Calculated properties

HSE06 gives the (100) face of Ge1 La1 O1 Rh1 [P4/nmm, tetragonal] (8.2 Å film) an electron affinity of 3.5 eV. HSE06 predicts that a (11-20) film of ordered YAs0.5Sb0.5 (about 8 Å thick (on the ordered crystal's own axes), with Lu for the outermost Y) has an electron affinity of 3.9 eV. HISS gives P substituting for Se (site 2 of 5) in a sheet of W2Mo3Se10 (1 in 20) an electron affinity of 5.1 eV. PBEsol predicts that the (11-20) face of Mg2 Pb2 S5 Sn1 [R-3m, rhombohedral] (5.9 Å film) has an electron affinity of 3.8 eV.